First-principles data

| compound | symmetry | system | theory | remark | result |
|---|---|---|---|---|---|
| hydrogenated amorphous silicon carbide (SiC:H) with 42% H (modelled as Si40C44H60) | - | reaction Si-C + H2O → Si-OH + H-C of one molecule with one Si-C bond, at one 1.86 Å bond picked as typical, with the attacked Si bonded to 1 H and 3 C, and the leaving C to 4 Si at angles of 95°, 104° and 109° to the bond, before the molecule comes | r2SCAN+rVV10 | the glass is a bond-switching model | Bader charge of the attacked Si 2.76 e; Bader charge of the leaving C -2.66 e |
| YAl₃N₄ | Cm, no. 8 | phosphorus atom occupying an aluminum lattice site, an ordered alloy, on the 2a site with 4 N neighbours at a mean 1.96 Å | G0W0 from r2SCAN + r2SCAN relaxation energies | a charge may not be stable; the host's gap may be too narrow; not converged with the cell's size; not checked against measurements | transition level above valence band (0/-2) 3.41 eV; transition level above valence band (-2/-3) 3.68 eV |
| β-Ga2O3 | C2/m | vacancy of Ga, on the Ga site with 4 O neighbours at a mean 1.84 Å, net spin 2 μB at charge +1 and 1 μB at charge 0 | DFT-HSE06 | the same atoms are lower as another defect; one charge is never the lowest (negative U); such values missed their lab check | emission width at 0 K (electron capture at charge +1) 0.54 eV |
| the aqueous cleavage of the Hf-N bond of Hf(OH)3-NHHf(OH)3 (a cluster model of the oxidised surface of a nitride of Hf) by HF | - | 3 further explicit waters, etchant at 1 mol/L, a path on which the metal first binds the new group | ωB97M-V/SMD//B3LYP-D4 | this method missed its lab check; includes the metal's uptake of water; the metal may hold too few waters; forms with a further bridge, which can be much lower, were left out | Gibbs energy of the reactant complex relative to the separated reactants (25 °C) -158.5 kJ/mol; Gibbs energy of the first transition state relative to the separated reactants (Hf-F forms, 25 °C) -141.3 kJ/mol; Gibbs energy of the intermediate relative to the separated reactants (with the bond whole and a new group other than water on the metal, 25 °C) -191.6 kJ/mol; Gibbs energy of the product complex relative to the separated reactants (25 °C) -250.7 kJ/mol |
| Co substituting for Si at the (112)[11̄0] Σ3 symmetric tilt grain boundary in fluorite-type CoSi₂ | - | one antisite atom per 1.04 nm² | RPBE | not checked against measurements | segregation energy from a substitutional site in bulk CoSi2 (negative if bound) (most stable site) -0.80 eV |
| reaction Ru(Me-amd)2(CO)2(g) → Ru(s) + 9/2 C(s) + CO2(g) + 2 N2(g) + 9/2 CH4(g) | - | Me-amd: N,N'-dimethylacetamidinate | optB88-vdW//rev-vdW-DF2 | this method missed its lab check, putting depositions too far uphill | electronic reaction energy -3.38 eV; reaction free energy with each gas at 1 bar (200 °C) -7.69 eV; reaction free energy with each gas at 1 bar (300 °C) -8.48 eV; reaction free energy with each gas at 1 bar (400 °C) -9.26 eV |
| CH₂ adsorbed on the Ru (0001) facet | - | - | rev-vdW-DF2 | this method missed its lab check | formation energy (against CH4(g) and H2(g)) 0.40 eV |
| amorphous ternary oxide containing gallium and zinc in a mole ratio of 1 to 2 | - | O atom (bonded to 2 Ga and 2 Zn; 3.04 Å from the defect) at an O vacancy (charge 0; the missing O was bonded to 2 Ga and 2 Zn; nearest metals Ga at 1.6 Å, Ga at 1.7 Å, Zn at 2.6 Å, Zn at 2.8 Å and Zn at 3.3 Å) | DFT-r2SCAN | not checked against measurements; a learned potential made the glass; includes a lasting rearrangement of the glass; with the core hole its sign may differ | initial-state O 1s binding-energy shift (relative to its element's mean in the defect-free film) 0.29 eV; initial-state O 1s binding-energy shift (relative to the same atom without the defect) -0.35 eV |
| layered hexagonal (held flat) AlN with Dy on 33.3% of the cation sites | - | stress-free, one quasi-random Al32Dy16N48 cell | HSE06 on r2SCAN+rVV10 geometries | not checked against measurements; 4f levels left out | highest filled level relative to the wurtzite phase's (aligned at the anions) 0.97 eV; lowest empty level relative to the wurtzite phase's (aligned at the anions) -0.49 eV |
| ferroelectric orthorhombic hafnia | - | phosphorus in an interstitial position | r2SCAN with HSE06 band edges | a lower state may be missing | highest stable charge 5 e; lowest stable charge -3 e |
| reaction CH₂ClBr(g) → CH₂Cl(g) + Br(g) | - | - | B2GP-PLYP-D3(BJ)//ωB97X-D3(BJ) | not checked against measurements | bond dissociation energy at 0 K 2.63 eV |
| OH adsorbed at the a-Si₃N₄ surface with 4.3 nm⁻² NH₂ and 4.3 nm⁻² NH | - | coverage 0.86 per nm², intact | HSE06-D3//r2SCAN+rVV10 | not checked against measurements; one small patch, and a learned potential made the glass; the surface is metastable, as it has a lower form; a bond of the surface opens | adsorption energy (negative if bound) -2.52 eV |
| an isolated pair of neutral B and Fe atoms | - | lowest electronic state found | scalar-relativistic r2SCAN | - | energy of the next electron configuration found above the lowest (0.1 Å apart) 0.94 eV; energy of the next electron configuration found above the lowest (0.125 Å apart) 0.80 eV; energy of the next electron configuration found above the lowest (0.15 Å apart) 0.73 eV; energy of the next electron configuration found above the lowest (0.2 Å apart) 0.72 eV; energy of the next electron configuration found above the lowest (0.25 Å apart) 0.83 eV; energy of the next electron configuration found above the lowest (0.3 Å apart) 0.94 eV |
| Hf₀.₅Zr₀.₅O₂ in the tetragonal P42/nmc phase with 12.5% scandium and 12.5% niobium substitution on the cation sublattice | - | stress-free, one quasi-random Hf12Zr12Sc4Nb4O64 cell | DFT-r2SCAN | not checked against measurements | shortest edge of the pseudocubic cell 5.062 Å; middle edge of the pseudocubic cell 5.070 Å; longest edge of the pseudocubic cell 5.220 Å |
| Si(100)-(2×1), with one H on each dimer atom | - | band of the antisymmetric C-H stretch of CH2 bonded to C and Si (mixed with the antisymmetric C-H stretch of CH2 bonded to two C; one mode per cell) at the reacting site after the step Si-H* + Si(nPr)Cl3 → Si-Si(nPr)Cl2* + HCl, 1.2 nm² cell | r2SCAN+rVV10 | the product may have lower forms | harmonic wavenumber 3047 cm-1; anharmonic wavenumber (Morse estimate) 2917 cm-1; harmonic wavenumber with D in place of H 2255 cm-1 |
| amorphous ternary oxide containing gallium and zinc in a mole ratio of 2 to 1 | - | Ga atom (bonded to 4 O; 3.83 Å from the defect) at an O vacancy (charge +2; the missing O was bonded to 3 Ga; nearest metals Ga at 2.2 Å, Ga at 2.2 Å, Ga at 2.8 Å, Ga at 3.3 Å and Zn at 3.4 Å) | DFT-r2SCAN | not checked against measurements; a learned potential made the glass; includes a lasting rearrangement of the glass; without the cell's charged background, about 0.2 eV higher per unit of positive charge; with the core hole its sign may differ | initial-state Ga 1s binding-energy shift (relative to its element's mean in the defect-free film) -0.09 eV; initial-state Ga 1s binding-energy shift (relative to the same atom without the defect) 0.18 eV |